{"compound": "BaSr2ZnSi2O8", "space_group": "P-3m1", "method": "HSE06+BSE", "refractive index at 589 nm with excitons": 1.907}
{"compound": "LiAgAl2S4", "space_group": "#82", "method": "HSE06+BSE", "refractive index at 589 nm with excitons": 2.341}